{"formula": "orthorhombic CrW", "sg": "Imma", "case": "(001) surface, 4.3-Å-thick slab", "xc": "DFT-PBEsol", "electronic DOS in a window of about ±0.2 eV centered on the Fermi energy [states/eV per atom]": 1.180}
{"formula": "hexagonal Ru3V", "sg": "P63/mmc", "case": "(0001) surface, 8.4-Å-thick slab", "xc": "hybrid DFT (HSE06)", "electronic DOS in a window of about ±0.2 eV centered on the Fermi energy [states/eV per atom]": 0.658}
{"formula": "rhombohedral ZnLaAsN", "sg": "R3m", "case": "(11-20) surface, 7.9-Å-thick slab", "xc": "hybrid DFT (HSE06)", "electronic DOS in a window of about ±0.2 eV centered on the Fermi energy [states/eV per atom]": 0.369}
{"formula": "Ru4RhAl5", "case": "(110) film, about 9 Å thick ({310} on the underlying cubic axes), with Pt for the outermost Al", "xc": "vdW-DF3-opt1", "electronic DOS in a window of about ±0.2 eV centered on the Fermi energy [states/eV per atom]": 1.020}
{"formula": "tetragonal CaBaSb", "sg": "P4/nmm", "case": "(100) surface, 4.9-Å-thick slab", "xc": "hybrid DFT (HSE06)", "electronic DOS in a window of about ±0.2 eV centered on the Fermi energy [states/eV per atom]": 1.249}
{"formula": "Pd2Ge3", "sg": "Pnma", "case": "(100) surface, 8.4 Å film", "xc": "rev-vdW-DF2", "remark": "doubtful", "electronic DOS in a window of about ±0.2 eV centered on the Fermi energy [states/eV per atom]": 0.648}
{"formula": "tetragonal ZnPd2Fe", "sg": "P4/mmm", "xc": "HSE12s", "electronic DOS in a window of about ±0.2 eV centered on the Fermi energy [states/eV per atom]": 0.225, "spin polarization around the Fermi energy [%]": -21.37, "largest local magnetic moment (spin contribution) [μB]": 3.579}
{"formula": "Sc4Au2CuGa", "sg": "R-3m", "case": "(11-20) surface, 7.0 Å film", "xc": "HSE12s", "electronic DOS in a window of about ±0.2 eV centered on the Fermi energy [states/eV per atom]": 0.523}
{"formula": "tetragonal Ni4Ir", "sg": "I4/m", "case": "(110) surface, 11.9-Å-thick slab", "xc": "optPBE-vdW", "electronic DOS in a window of about ±0.2 eV centered on the Fermi energy [states/eV per atom]": 1.767, "spin polarization around the Fermi energy [%]": -10.22, "largest local magnetic moment (spin contribution) [μB]": 0.343}
{"formula": "Y5InSe4", "sg": "I4/m", "xc": "DFT (r2SCAN)", "electronic DOS in a window of about ±0.2 eV centered on the Fermi energy [states/eV per atom]": 0.347}
{"formula": "orthorhombic Rh5RuY6", "sg": "Cmmm", "case": "(010) surface, 14.3-Å-thick slab", "xc": "DFT-PBEsol", "electronic DOS in a window of about ±0.2 eV centered on the Fermi energy [states/eV per atom]": 0.584}
{"formula": "rhombohedral InZnAuBa", "sg": "R3m", "case": "(11-20) surface, 11.4-Å-thick slab", "xc": "optPBE-vdW", "remark": "doubtful", "electronic DOS in a window of about ±0.2 eV centered on the Fermi energy [states/eV per atom]": 0.545}
{"formula": "tetragonal Al2Fe3Ti", "sg": "P4/mmm", "xc": "mBEEF", "electronic DOS in a window of about ±0.2 eV centered on the Fermi energy [states/eV per atom]": 0.473, "spin polarization around the Fermi energy [%]": -52.81, "largest local magnetic moment (spin contribution) [μB]": 1.300}
{"formula": "tetragonal Zn5Ag2Rh", "sg": "I4/mmm", "xc": "DFT (r2SCAN)", "electronic DOS in a window of about ±0.2 eV centered on the Fermi energy [states/eV per atom]": 0.282}
{"formula": "tetragonal In5Y4Sr", "sg": "P4/mmm", "case": "(110) surface, 5.3-Å-thick slab", "xc": "HISS", "remark": "doubtful", "electronic DOS in a window of about ±0.2 eV centered on the Fermi energy [states/eV per atom]": 0.499}
{"formula": "orthorhombic BiAu", "sg": "Fddd", "case": "(001) surface, 11.6-Å-thick slab", "xc": "r2SCAN+SOC", "electronic DOS in a window of about ±0.2 eV centered on the Fermi energy [states/eV per atom]": 0.427}